First-principles data

r2SCAN+D3(BJ) gives tetragonal HfTi3C2N2 [I4/mmm] a V/N of 10 Å^3/atom.

HSEsol predicts that trigonal HfZrRuN3 [P3m1] has an electronic DOS in a window of about ±0.2 eV centered on the Fermi energy of 0.278 states/eV per atom.

HLE16 gives orthorhombic LaYW2N6 [Amm2] (remark: doubtful) an average electron effective mass of 4.92 m₀.

optB88-vdW predicts that orthorhombic HfGe [Cmcm] has a V/N of 19 Å^3/atom.